Formula	System	Method	Remark	Result
isolated slab with 12 metal-atom layers built from bulk P21/c HfO₂ in the (011) orientation	clean surface	r2SCAN+rVV10	not checked against measurements; the k-mesh can miss a band edge	E_vac − E_CBM(bulk) averaged over both faces 1.80 eV
isolated slab with 5 metal-atom layers built from bulk P21/c Hf₀.₅Zr₀.₅O₂ in the (-111) orientation	1 NH₃ adsorbed on each side of the slab per 44 Å² cell, alternating Hf and Zr cation planes	r2SCAN+rVV10	not checked against measurements; sensitive to the arrangement of H; the k-mesh can miss a band edge	E_vac − E_CBM(bulk) averaged over both faces 1.42 eV
unsupported (100) slab of rutile TiO₂ (space group P42/mnm) containing 6 cation layers	2 added O per 54 Å² on each face, bound as peroxide, 2×2 supercell	one-shot HSE06 on r2SCAN+rVV10 orbitals and geometries	not checked against measurements; one-shot gaps come out too wide in this compound; the k-mesh can miss a band edge	electron affinity χ (two-surface average) 4.46 eV; computed energy band gap (counting any surface states) 4.0 eV
isolated slab with 5 metal-atom layers built from bulk P21/c ZrO₂ in the (-111) orientation	pristine surfaces, ε_biaxial = -1.5%	r2SCAN+rVV10	not checked against measurements; the k-mesh can miss a band edge	E_vac − E_CBM(bulk) averaged over both faces 3.10 eV
unsupported w-AlN(0001) film (P6_3mc, 6 cation layers)	2×2 lateral supercell (A = 33 Å²), Cl⁻ anions added on the positive polar face and H⁺ cations on the negative one, 2 per face	one-shot HSE06 on r2SCAN+rVV10 orbitals and geometries	not checked against measurements; sensitive to the arrangement of H; the k-mesh can miss a band edge	χ (bulk CBM, P⁺ surface) 1.23 eV; electron affinity (EA) based on the bulk conduction band edge, on the face with negative polarisation charge 2.32 eV
unsupported w-ZnO(10-10) film (P6_3mc, 4 cation layers)	clean surface	HSE06 on r2SCAN+rVV10 geometries	not checked against measurements; the k-mesh can miss a band edge	E_vac − E_CBM(bulk) averaged over both faces 4.59 eV
unsupported (110) slab of rutile GeO₂ (space group P42/mnm) containing 4 cation layers	2×1 surface unit cell, area 36 Å², NH₃ adsorbed on both sides, 1 on each	one-shot HSE06 on r2SCAN+rVV10 orbitals and geometries	not checked against measurements; sensitive to the arrangement of H; the k-mesh can miss a band edge	E_vac − E_CBM(bulk) averaged over both faces 3.09 eV
isolated MgO(110) slab of 10 cation planes built from the B1 (Fm-3m) phase	pristine surfaces, ε_biaxial = +2%	one-shot HSE06 on r2SCAN+rVV10 orbitals and geometries	not checked against measurements; the k-mesh can miss a band edge	E_vac − E_CBM(bulk) averaged over both faces 0.36 eV